DFT results

formula & system & functional & remark & result \\
\hline
shorted metal-ferroelectric-metal structure of Pca2_1 Hf0.5Zr0.5O2(001) with W(110) as top and bottom electrodes & 8 cation planes thick, ordered alloy, bcc W strained to fit the film, abrupt single-domain model, polarization counted from cubic fluorite, with 1/2 O added and 1/2 H added for each outermost cation at its top interface & LDA on r²SCAN+rVV10 geometries & not checked against measurements & polarisation-induced change in mean electron barrier Δφ_n (both interfaces, up state minus down state) -0.15 eV; up-polarity energy with respect to down polarity -0.01 J m-2 \\
shorted metal-ferroelectric-metal structure of Pca2_1 Hf0.5Zr0.5O2(111) with Ru(0001) as top and bottom electrodes & 6 cation planes thick, ordered alloy, hcp Ru strained to fit the film, abrupt single-domain model, polarization counted from cubic fluorite, with 1/2 O added for each outermost cation at its top interface & TASK on r²SCAN+rVV10 geometries & not checked against measurements & polarisation-induced change in mean electron barrier Δφ_n (both interfaces, up state minus down state) -0.03 eV \\
TiN/o-Hf0.5Zr0.5O2/TiN stack in short circuit ((001)-oriented Pca2_1 film, Ti-terminated (111) electrodes) & 8 cation planes thick, ordered alloy, rock-salt TiN strained to fit the film, abrupt single-domain model, polarization counted from cubic fluorite, with 1/2 O removed for each outermost cation at its top interface & RPBE on r²SCAN+rVV10 geometries & not checked against measurements & polarisation-induced change in mean electron barrier Δφ_n (both interfaces, up state minus down state) -0.03 eV; up-polarity energy with respect to down polarity -0.02 J m-2 \\